Q: What does ωB97M-V//ωB97X-D3(BJ) give for gaseous Re(O)H (name: hydridooxorhenium) (remark: a ground state's spin is unsure)?
A: The ground-state spin multiplicity is 3.

Q: What does ωB97M-V//ωB97X-D3(BJ) give for gaseous Sn(tBu) (name: (tert-butyl)tin)?
A: The ground-state spin multiplicity is 2.

Q: What does ωB97M-V//ωB97X-D3(BJ) give for gaseous Si(nPr)⁻ (anion of: propylsilicon)?
A: The ground-state spin multiplicity is 3.

Q: What does ωB97M-V//ωB97X-D3(BJ) give for gaseous TiCpMe2⁻ (anion of: (cyclopentadienyl)dimethyltitanium)?
A: The ground-state spin multiplicity is 3.

Q: What does ωB97M-V//ωB97X-D3(BJ) give for gaseous Ru(C4H6)(CO)⁻ (anion of: (butadiene)(carbonyl)ruthenium)?
A: The ground-state spin multiplicity is 2.

Q: What does ωB97M-V//ωB97X-D3(BJ) give for gaseous Ni(OMe)⁻ (anion of: methoxonickel) (remark: a ground state's spin is unsure; an electronic state is unsure)?
A: The ground-state spin multiplicity is 3.

Q: What does ωB97M-V//ωB97X-D3(BJ) give for gaseous ReBr4 (name: rhenium tetrabromide)?
A: The ground-state spin multiplicity is 4.

Task: estimate the ωB97M-V//ωB97X-D3(BJ) result for gaseous AlH2⁻ (anion of: aluminium dihydride).
Answer: ground-state spin multiplicity 1

Q: What does ωB97M-V//ωB97X-D3(BJ) give for gaseous WFCl2⁻ (anion of: dichlorofluorotungsten) (remark: a ground state's spin is unsure)?
A: The ground-state spin multiplicity is 5.

Q: What does ωB97M-V//ωB97X-D3(BJ) give for gaseous P(OH)2⁻ (in loosely held pieces, anion of: dihydroxophosphorus) (remark: a ground state's spin is unsure)?
A: The ground-state spin multiplicity is 3.

Task: estimate the ωB97M-V//ωB97X-D3(BJ) result for gaseous HfCp2(OMe)⁻ (anion of: bis(cyclopentadienyl)(methoxo)hafnium) (remark: more diffuse functions might bind the anion more; the ion is at best metastable).
Answer: ground-state spin multiplicity 1

Task: estimate the ωB97M-V//ωB97X-D3(BJ) result for gaseous PdMe⁺ (cation of: methylpalladium).
Answer: ground-state spin multiplicity 1

Q: What does ωB97M-V//ωB97X-D3(BJ) give for gaseous IrF2 (name: iridium difluoride)?
A: The ground-state spin multiplicity is 4.

Task: estimate the ωB97M-V//ωB97X-D3(BJ) result for gaseous Ga(NEtMe)2⁻ (anion of: bis(ethylmethylamido)gallium).
Answer: ground-state spin multiplicity 1

Q: What does ωB97M-V//ωB97X-D3(BJ) give for gaseous V(NEtMe) (name: (ethylmethylamido)vanadium)?
A: The ground-state spin multiplicity is 5.

Q: What does ωB97M-V//ωB97X-D3(BJ) give for gaseous Ti(NMe2)⁺ (cation of: (dimethylamido)titanium)?
A: The ground-state spin multiplicity is 3.

Q: What does ωB97M-V//ωB97X-D3(BJ) give for gaseous Ir(MeCp)?
A: The ground-state spin multiplicity is 3.

Q: What does ωB97M-V//ωB97X-D3(BJ) give for gaseous WBr4⁺ (cation of: tungsten tetrabromide)?
A: The ground-state spin multiplicity is 2.

Task: estimate the ωB97M-V//ωB97X-D3(BJ) result for gaseous Ta(OEt)4⁻ (anion of: tetraethoxotantalum).
Answer: ground-state spin multiplicity 1

Task: estimate the ωB97M-V//ωB97X-D3(BJ) result for gaseous VO(OMe)2⁺ (cation of: dimethoxooxovanadium).
Answer: ground-state spin multiplicity 1

Q: What does ωB97M-V//ωB97X-D3(BJ) give for gaseous NClBr⁻ (in loosely held pieces, anion of: bromochloronitrogen)?
A: The ground-state spin multiplicity is 3.

Task: estimate the ωB97M-V//ωB97X-D3(BJ) result for gaseous Zr(OtBu)2 (name: bis(tert-butoxo)zirconium) (remark: spin-contaminated).
Answer: ground-state spin multiplicity 1

Task: estimate the ωB97M-V//ωB97X-D3(BJ) result for gaseous PdMe2⁻ (anion of: dimethylpalladium).
Answer: ground-state spin multiplicity 2

Q: What does ωB97M-V//ωB97X-D3(BJ) give for gaseous CoOF2 (name: difluorooxocobalt)?
A: The ground-state spin multiplicity is 4.

Task: estimate the ωB97M-V//ωB97X-D3(BJ) result for gaseous TaBr4⁻ (anion of: tantalum tetrabromide).
Answer: ground-state spin multiplicity 3

Q: What does ωB97M-V//ωB97X-D3(BJ) give for gaseous Mo(PhEt)(CO)⁺ (cation of: carbonyl(ethylbenzene)molybdenum)?
A: The ground-state spin multiplicity is 2.

Q: What does ωB97M-V//ωB97X-D3(BJ) give for gaseous SbMe⁻ (anion of: methylantimony)?
A: The ground-state spin multiplicity is 2.

Task: estimate the ωB97M-V//ωB97X-D3(BJ) result for gaseous FeI2(CO)4⁻ (anion of: tetracarbonyldiiodoiron).
Answer: ground-state spin multiplicity 2

Q: What does ωB97M-V//ωB97X-D3(BJ) give for gaseous CrOBr2 (name: dibromooxochromium)?
A: The ground-state spin multiplicity is 3.

Task: estimate the ωB97M-V//PBE0-D3(BJ) result for gaseous SiMe3.
Answer: ground-state spin multiplicity 2

Q: What does ωB97M-V//ωB97X-D3(BJ) give for gaseous TaI3⁻ (anion of: tantalum triiodide)?
A: The ground-state spin multiplicity is 4.

Task: estimate the ωB97M-V//PBE0-D3(BJ) result for gaseous AgCl.
Answer: ground-state spin multiplicity 1